Computed values

1. Hf2PtNiSi2 [R3m]: LAK hole eff. mass (directional harmonic avg.) 0.582 m₀
2. Ta$_{2}$SnO$_{6}$ [C2/m, No. 12]: BEEF-vdW hole eff. mass (directional harmonic avg.) 1.774 m₀
3. Li$_{2}$PbMnCl$_{6}$ [R$\bar{3}$, No. 148]: r2SCAN+rVV10 hole eff. mass (directional harmonic avg.) 0.951 m₀, largest atomic spin magnetic moment 4.546 μ_B
4. K$_{2}$HfH$_{4}$F$_{2}$ [Amm2, No. 38]: rSCAN hole eff. mass (directional harmonic avg.) 1.772 m₀
5. Sn$_{2}$ZnO$_{3}$ [Pmn2$_{1}$, No. 31]: DFT-PBEsol hole eff. mass (directional harmonic avg.) 0.462 m₀, median optical transition energy E$_{med}$ 3.142 eV
6. MgPSe$_{3}$ [R$\bar{3}$, No. 148]: HSE06+D3 (remark: doubtful: differences from other cells or methods may come from unequal k-meshes, smearings or other settings) hole eff. mass (directional harmonic avg.) 0.808 m₀
7. Ga6Te2Se3S [Cm]: rev-vdW-DF2 hole eff. mass (directional harmonic avg.) 0.412 m₀
8. YAgOSe [R$\bar{3}$m, No. 166]: TASK hole eff. mass (directional harmonic avg.) 1.051 m₀
9. ZrTeS$_{4}$ [P2/m, No. 10], 2D slab, 1 layer thick: DFT (LDA) hole eff. mass (directional harmonic avg.) 0.254 m₀
10. MgPb$_{3}$S$_{3}$Se [Cm, No. 8]: r2SCAN+rVV10 hole eff. mass (directional harmonic avg.) 0.234 m₀
11. Fr$_{2}$MgF$_{4}$ [I4/mmm, No. 139]: DFT-PBEsol hole eff. mass (directional harmonic avg.) 1.937 m₀, VRH shear modulus G 15.87 GPa, Hill Young's modulus E$_{H}$ 40.64 GPa, elastic stiffness coefficient c$_{11}$ 63.31 GPa, elastic stiffness coefficient c$_{12}$ 31.06 GPa
12. HgTeCl [P$\bar{1}$, No. 2], 2D slab, 1 layer thick: rVV10 hole eff. mass (directional harmonic avg.) 0.199 m₀
13. Li$_{2}$MgZrSeS$_{3}$ [Pm, No. 6]: hybrid DFT (HSE06) hole eff. mass (directional harmonic avg.) 0.659 m₀
14. In4AsPSb2 [I-4]: DFT (r2SCAN) (remark: doubtful: the gap is so narrow that the bands may be inverted) hole eff. mass (directional harmonic avg.) 0.045 m₀
15. Ra$_{2}$GeO$_{4}$ [I4/mmm, No. 139]: DFT-PBEsol hole eff. mass (directional harmonic avg.) 1.345 m₀, VRH shear modulus G 42.07 GPa, Hill Young's modulus E$_{H}$ 109.1 GPa, elastic stiffness coefficient c$_{11}$ 151.9 GPa, elastic stiffness coefficient c$_{12}$ 70.42 GPa
16. SbBO$_{3}$ [P$\bar{1}$, No. 2], 2D slab, 1 layer thick: r2SCAN+D3(BJ) hole eff. mass (directional harmonic avg.) 0.870 m₀
17. ordered Hf$_{0.8}$Zr$_{0.2}$Se$_{2}$ [C2/m, No. 12]: rVV10 hole eff. mass (directional harmonic avg.) 0.425 m₀
18. Mn$_{2}$HfWO$_{8}$ [Cmmm, No. 65]: HSEsol (remark: not the ground state) hole eff. mass (directional harmonic avg.) 0.773 m₀, largest atomic spin magnetic moment 3.517 μ_B
19. Mo2Se3Te [C2/m]: DFT (r2SCAN) hole eff. mass (directional harmonic avg.) 1.249 m₀
20. LaCrCl$_{5}$F [I4mm, No. 107]: hybrid DFT (HSE06) (remark: doubtful) hole eff. mass (directional harmonic avg.) 1.462 m₀
21. MgBeSi$_{2}$P$_{4}$ [I$\bar{4}$, No. 82]: DFT-PBEsol hole eff. mass (directional harmonic avg.) 0.368 m₀
22. SnZnHg2S4 [P-42m]: hybrid DFT (HSE06) hole eff. mass (directional harmonic avg.) 0.669 m₀, highest Gamma-point phonon wavenumber of the calculated cell 284.1 cm⁻¹
23. strontium zinc oxide (SrZnO$_{2}$) [Pna2$_{1}$, No. 33]: HISS (remark: doubtful) hole eff. mass (directional harmonic avg.) 6.731 m₀
24. ordered SrTa$_{0.5}$Nb$_{0.5}$NO$_{2}$ [I4, No. 79]: DFT-PBEsol hole eff. mass (directional harmonic avg.) 0.501 m₀, VRH shear modulus G 96.63 GPa, Hill Young's modulus E$_{H}$ 236.6 GPa, highest Gamma-point phonon wavenumber of the calculated cell 907.5 cm⁻¹, enthalpy of mixing ΔH$_{mix}$ from the I4cm end members SrNbNO$_{2}$ and SrTaNO$_{2}$ 1.631 meV atom⁻¹, Poisson's ratio (Hill) 0.224
25. MgHgPb2P4 [I-4]: hybrid DFT (HSE06) hole eff. mass (directional harmonic avg.) 0.076 m₀
26. Li$_{5}$CuO$_{4}$ [C2/m, No. 12]: DFT (r2SCAN) (remark: doubtful) hole eff. mass (directional harmonic avg.) 3.315 m₀
27. ordered Mg$_{0.5}$Cd$_{0.5}$Se$_{0.75}$Te$_{0.25}$ [R3m, No. 160]: r2SCAN+D3(BJ)-ATM hole eff. mass (directional harmonic avg.) 0.364 m₀
28. ZnIn$_{4}$P$_{4}$S [R3m, No. 160]: DFT-PBEsol hole eff. mass (directional harmonic avg.) 0.160 m₀
29. NaAgGa2Te4 [I-4]: AK13 hole eff. mass (directional harmonic avg.) 0.552 m₀
30. ZrSnTe4 [Cmc21], sheet, 1 layer: rev-vdW-DF2 hole eff. mass (directional harmonic avg.) 0.631 m₀
31. Ga$_{2}$ScIn$_{3}$N$_{6}$ [P1, No. 1]: SOGGA11 (remark: doubtful) hole eff. mass (directional harmonic avg.) 0.430 m₀
32. Ta$_{2}$NbSe$_{6}$H$_{3}$ [Cm, No. 8]: rVV10 hole eff. mass (directional harmonic avg.) 1.476 m₀, VRH shear modulus G 30.70 GPa, Hill Young's modulus E$_{H}$ 77.17 GPa, highest Gamma-point phonon wavenumber of the calculated cell 1225 cm⁻¹, enthalpy of mixing ΔH$_{mix}$ from the R3m end members TaSe$_{2}$H and NbSe$_{2}$H -0.698 meV atom⁻¹, Poisson's ratio (Hill) 0.257